Neutral antisite N on the C sublattice (site 2 of 2) in Hf$_5$C$_4$N (C2/m, #12) (30 atoms per supercell, pure elements as reference) was studied in HSE06 (remark: doubtful: it includes the strain energy of another functional's geometry), where its energy of formation equals -1.66 eV.
Within PET-MAD-S 1.6 (machine-learned potential), FrZnAs (P-6m2) is found to have a modulus of rigidity (Hill average) of 19.87 GPa, an E$_{Hill}$ of 50.18 GPa, a second-order elastic constant C$_{11}$ of 84.83 GPa, a second-order elastic constant C$_{12}$ of 27.00 GPa, a second-order elastic constant C$_{13}$ of 10.94 GPa and a second-order elastic constant C$_{33}$ of 59.28 GPa.
Within PET-OMat-S (machine-learned potential), Sc$_3$MnNi$_6$Cu$_6$ (R3, #146) is found to have an enthalpy of formation of -0.22 eV per atom.
Within HSE06, Zr replacing Sn in RaB$_2$SnO$_6$ (R$\bar{3}$, #148) (substituted fraction x = 1/7) is found to have an energy of substitution of -5.88 eV.
Within HISS, ordered In$_{0.4}$Al$_{0.6}$Sb (100) (I$\bar{4}$m2, #119) (4.5-Å-thick slab) (remark: doubtful: it includes the strain energy of another functional's geometry) is found to have a surface energy γ of 0.49 J/m².
Within PBEsol, Ni substituting for Li in LiCaSb (Pnma) (1 in 8) is found to have a calculated energy gap between occupied and unoccupied states of 0.000 eV.
NaB$_6$C (Amm2, #38) was studied in PET-MAD-S 1.6 (machine-learned potential), where its volume equals 8.0 Å3/atom.
La substituting for V (site 3 of 3) in V5S8 (C2/m) (1 in 10) was studied in MACE-MPA-0 (machine-learned potential), where its energy of substitution equals -0.72 eV.
HfMo$_2$CrN$_4$ (Pm, #6) was studied in r2SCAN, where its electronic DOS in a window of about ±0.4 eV centered on the Fermi energy equals 0.296 states/eV per atom, its DOS spin polarization near E$_F$ equals -2.02 % and its maximum local spin moment equals 2.377 Bohr magnetons.
Neutral antisite Sn on the Pt sublattice (5-fold site) in Ba$_2$Pt$_3$AgSn$_4$ (P$\bar{4}$m2, #115) (supercell of 30 atoms) was studied in HISS, where its electronic DOS in a window of about ±0.4 eV centered on the Fermi energy equals 0.391 states/eV per atom.
Within PBEsol, Ag replacing Mg in CaMgGa$_2$ (P4/mmm, #123) (substituted fraction x = 1/8) is found to have an electronic DOS in a window of about ±0.4 eV centered on the Fermi energy of 0.339 states/eV per atom.
Gd substituting for Cd in stannite Cu2CdSnS4 (I-42m) (1 in 4) was studied in HISS (remark: doubtful), where its total spin magnetic moment of the cell equals 7.5 Bohr magnetons and its maximum local spin moment equals 7.063 Bohr magnetons.